Simulation summary

[r²SCAN] K2PdTe3O12 (#166): mean atomic volume = 14.2 Å³ per atom
[r²SCAN+rVV10] Rb2NpSbTe4 (P2/m): electron density-of-states effective mass = 0.33 mₑ, effective density of states in the conduction band at 300 K = 4.8e+18 cm^-3, energy separation to the next conduction band of the same spin = 0.67 eV, m_h* = 8.7 mₑ, density of states effective mass of holes = 7.6 mₑ, VB effective density of states at 300 K = 5.3e+20 cm^-3
[r²SCAN] Y4IrAl (F-43m): single-crystal elastic constant C11 = 119 GPa, single-crystal elastic constant C12 = 44.7 GPa, single-crystal elastic constant C44 = 28.0 GPa
[r²SCAN+rVV10] KBa4Bi3O (potassium barium bismuth oxide) (#140): EFG tensor eigenvalue V_zz for K = 1.84 ×10²¹ V/m², η_Q(K) = 0.00, K quadrupolar coupling magnitude = 2.69 MHz, K NQR frequency ν_NQR (highest line) = 1.34 MHz, EFG tensor eigenvalue V_zz for Ba = -8.48 ×10²¹ V/m², η_Q(Ba) = 0.89
[r²SCAN] ZrPS (#71): 4d-projected electron count per Zr site in the occupied bands = 2.8, 3p-projected electron count per P site in the occupied bands = 3.6, P 3p-band center vs. E_F (occupied states) = -2.94 eV, 3p-projected electron count per S site in the occupied bands = 4.6, S 3p-band center vs. E_F (occupied states) = -3.29 eV
[r²SCAN] Rb2HgF5 (rubidium mercury fluoride) (#15): E_above_hull = 0.0 meV per atom, cohesive energy of the solid = 2.97 eV atom⁻¹, crystallographic density D_x = 4.74 g/cm³, DFT+SOC formation energy = -2.186 eV atom⁻¹
[HSE06] mullite-type Bi2Ga2Al2O9: calculated electronic band gap = 4.05 eV
[r²SCAN] ScPtSi3 (P2/m): 3d-projected electron count per Sc site in the occupied bands = 1.9, Sc 3d-band center vs. E_F (occupied states) = -2.23 eV, 5d-projected electron count per Pt site in the occupied bands = 8.9, Pt 5d-band center vs. E_F (occupied states) = -5.14 eV, 3p-projected electron count per Si site in the occupied bands = 2.9, Si 3p-band center vs. E_F (occupied states) = -4.33 eV
[r²SCAN] Ba5Pb3Cl (barium lead chloride) (#12): average Bader volume per Ba atom = 32.7 Å³, average Bader volume per Pb atom = 56.8 Å³, average Bader volume per Cl atom = 31.9 Å³
[r²SCAN] HfCuSi2 (P4/nmm): bulk elastic modulus = 143 GPa
[r²SCAN] MnZn2 intermetallic (#191): worst-axis ρ_0λ = 18.6 ×10⁻¹⁶ Ω m²
[r²SCAN] Ca2NiCuSn4 intermetallic (#38): 3d-projected electron count per Ni site in the occupied bands = 9.0, Ni 3d-band center vs. E_F (occupied states) = -1.80 eV, 3d-projected electron count per Cu site in the occupied bands = 9.8, Cu 3d-band center vs. E_F (occupied states) = -3.41 eV, 5s-projected electron count per Sn site in the occupied bands = 1.5, Sn 5s-band center vs. E_F (occupied states) = -7.60 eV
[r²SCAN] Na2MgPt2O6 (sodium magnesium platinum oxide) (#12): average net Bader charge per Na atom = 0.88 e, average net Bader charge per Mg atom = 1.75 e, average net Bader charge per Pt atom = 1.53 e, average net Bader charge per O atom = -1.09 e
[r²SCAN shifted to the HSE06 gap] RbNaSb2O4 (#5): direct absorption onset at α = 1 μm⁻¹ = 3.45 eV, calculated onset–gap separation (E_onset − E_gap) = 0.17 eV, direct absorption onset at α = 10 μm⁻¹ = 4.54 eV, α_dir(589 nm) = 0.00 per μm, ideal solar cell efficiency η (thickness L = 0.5 μm, direct absorption) = 1.3 %
[r²SCAN+U shifted to the HSE06 gap] Cu2CoF6 (Cc): n_∞ = 1.62, optical permittivity ε_opt = 2.64, refractive index at 589 nm = 1.66, birefringence Δn at long wavelengths = 0.137, optical anisotropy Δn (589 nm) = 0.163, ν_d = 18
[r²SCAN with spin–orbit coupling] PtC10N2H10Cl4 (#12): valence-band spin splitting = 0.00 meV, valence-band spin-splitting strength α_v = 0.00 eV Å, magnitude of the conduction-band spin splitting = 0.00 meV, CB spin-splitting coefficient α = 0.00 eV Å
[r²SCAN] Fr3CmSb2O6 (#164): ΔE_f = -2.01 eV atom⁻¹
[r²SCAN+rVV10] C6H21Cl3N2 (P21): 3p-projected electron count per Cl site in the occupied bands = 5.6, Cl 3p-band center vs. VBM (occupied states) = -0.58 eV
[r²SCAN] Ba6RhPd2Pt intermetallic (#146): single-crystal elastic constant C15 = 0.7 GPa
[r²SCAN] La2Pd4Zn3In intermetallic (#115): 5d-projected electron count per La site in the occupied bands = 2.1, La 5d-band center vs. E_F (occupied states) = -2.46 eV, 4f-projected electron count per La site in the occupied bands = 0.2, La 4f-band center vs. E_F (occupied states) = -1.90 eV, 4d-projected electron count per Pd site in the occupied bands = 9.4, Pd 4d-band center vs. E_F (occupied states) = -3.25 eV
[r²SCAN+rVV10] C28H26Cu2N6S4 (#2): single-crystal elastic constant C44 = 6.3 GPa, single-crystal elastic constant C55 = 8.1 GPa, single-crystal elastic constant C66 = 8.4 GPa, single-crystal elastic constant C14 = -1.7 GPa, single-crystal elastic constant C15 = 0.9 GPa, single-crystal elastic constant C16 = 1.6 GPa
[r²SCAN] CaHfIr intermetallic (#129): N(E_F) with SOC = 1.27 per eV per atom, E_coh with spin-orbit coupling = 5.50 eV atom⁻¹
[r²SCAN] WRh3Pt intermetallic (#2): electronic density of states at the Fermi level N(E_F) = 0.97 per eV per atom
[r²SCAN+rVV10] Cs3Sn2I2Br5 (#139): effective mass of electrons = 0.27 mₑ
[r²SCAN] Zr4BiSbAs2 (#187): absorptive part ε_2 of the interband dielectric function averaged from 800 to 2500 nm = 33
[r²SCAN] Y5CuAg4 (P4/mmm): ΔE_f = -0.30 eV atom⁻¹
[r²SCAN] Sc2CoAg intermetallic (#123): lightness in the CIE L*a*b* color space = 72, a* value = 3, CIELAB yellow-blue coordinate b* = 1, chroma C* = 3
[GW (G0W0 from r²SCAN)] YSc3O6 (yttrium scandium oxide) (#206): calculated E_g^dir = 6.31 eV, quasiparticle weight at the valence band maximum = 0.77, CBM quasiparticle weight Z = 0.80, calculated E_gap with SO coupling = 6.25 eV, calculated lowest direct energy gap with spin–orbit effects = 6.30 eV
[r²SCAN with spin–orbit coupling] K2AuAs (Cmcm): valence-band spin splitting = 0.00 meV, valence-band spin-splitting strength α_v = 0.00 eV Å, magnitude of the conduction-band spin splitting = 0.00 meV, CB spin-splitting coefficient α = 0.00 eV Å
[r²SCAN+rVV10 shifted to the HSE06 gap] Sc2Se3 (scandium selenide) (#164): n_∞ = 2.73, optical permittivity ε_opt = 7.47, refractive index at 589 nm = 3.04, birefringence Δn at long wavelengths = 0.250, optical anisotropy Δn (589 nm) = 0.368, direct absorption onset at α = 1 μm⁻¹ = 2.81 eV
[r²SCAN] Y2Ir2Al (Immm): ΔE_f = -1.00 eV atom⁻¹
[r²SCAN+U+rVV10 shifted to the HSE06 gap] BiMnO2Cl (#11): direct absorption onset at α = 1 μm⁻¹ = 3.97 eV, calculated onset–gap separation (E_onset − E_gap) = 0.14 eV, direct absorption onset at α = 10 μm⁻¹ = 4.72 eV, α_dir(589 nm) = 0.00 per μm, ideal solar cell efficiency η (thickness L = 0.5 μm, direct absorption) = 0.0 %